DFT results

Formula, Symmetry, Case, Method, "Distance from the Hf atom to its nearest neighbour, P (charge +1) [Å]", Displacement of the Hf atom from the lattice site (charge +1) [Å], "Distance from the Hf atom to its nearest neighbour, P (charge 0) [Å]", Displacement of the Hf atom from the lattice site (charge 0) [Å]
ordered In0.5Al0.5P, "P-4m2, No. 115", Hf replacing Al, DFT-HSE06, 2.52, 0.01, 2.53, 0.01